{"formula": "chalcopyrite AgGaSe2", "sg": "I-42d", "xc": "r2SCAN+rVV10", "shear modulus μ [GPa]": 14.8, "Young's modulus [GPa]": 41.2, "Poisson's ratio ν": 0.39, "density ρ [g cm⁻³]": 5.69, "hydrostatic bulk modulus [GPa]": 59.9, "universal anisotropy index A^U": 0.61, "lab value": "density = 5.84 g/cm³ (chalcopyrite, X-ray), bulk modulus = 54.8 GPa (chalcopyrite)"}
{"formula": "Sc3AsPO", "sg": "P21/m", "xc": "r2SCAN", "C11 [GPa]": 138, "C12 [GPa]": 62.5, "C13 [GPa]": 47.2, "C22 [GPa]": 187, "C23 [GPa]": 33.6, "C33 [GPa]": 159}
{"formula": "Ca2Ge2Bi", "sg": "P4/mbm", "xc": "r2SCAN+rVV10", "V_zz at the Ca nucleus [×10²¹ V/m²]": 1.90, "calcium electric field gradient (EFG) asymmetry parameter": 0.80, "unsigned quadrupole coupling constant (QCC) of Ca [MHz]": 1.87, "maximum calcium nuclear quadrupole resonance (NQR) frequency [MHz]": 0.374, "V_zz at the Ge nucleus [×10²¹ V/m²]": -9.60, "germanium electric field gradient (EFG) asymmetry parameter": 0.31}
{"formula": "CsNa2TeCl", "sg": "Cmcm", "xc": "HSE06", "calculated E_gap [eV]": 3.18}
{"formula": "Sc4Ir2Zn", "sg": "R-3m", "xc": "r2SCAN", "ħω_p [eV]": 3.77, "root mean square (RMS) electron velocity on the Fermi surface [×10⁵ m/s]": 3.92, "ρ_0 × λ [×10⁻¹⁶ Ω m²]": 14.1, "lowest plasma frequency ω_p [eV]": 3.54, "max. plasma freq. [eV]": 3.88, "ρλ product along the best axis [×10⁻¹⁶ Ω m²]": 13.4}
{"formula": "VF4", "sg": "Cmmm", "xc": "r2SCAN+U+rVV10", "average vanadium spin moment with its induced spin polarisation included [Bohr magnetons]": 1}
{"formula": "Rb8Bi2Se", "sg": "Immm", "xc": "r2SCAN+rVV10", "Rb 4p PDOS per atom integrated over occupied states": 6.0, "occupied Rb 4p band centre relative to the VBM [eV]": -12.45, "Bi 6s PDOS per atom integrated over occupied states": 1.8, "occupied Bi 6s band centre relative to the VBM [eV]": -8.94, "Bi 6p PDOS per atom integrated over occupied states": 4.7, "occupied Bi 6p band centre relative to the VBM [eV]": -0.38}
{"formula": "La2Ni3PdSi4", "sg": "P-4m2", "xc": "r2SCAN", "volume [A^3/atom]": 16.6}
{"formula": "Zr2Ni2Bi", "sg": "P4/mbm", "xc": "r2SCAN", "real dielectric function ε_1(633 nm)": 4.1, "ε_2 at 633 nm": 25}
{"formula": "SrRuIn4", "sg": "Cmcm", "xc": "r2SCAN", "volume [A^3/atom]": 24.5}
{"formula": "MoNiRh2", "sg": "Pmmn", "xc": "r2SCAN", "colour parameter L*": 85, "a*": -1, "CIELAB yellow-blue coordinate b*": -3, "CIELAB chroma": 3}
{"formula": "ScBi", "sg": "P63/mmc", "xc": "HSE06", "calculated E_gap [eV]": 0.00}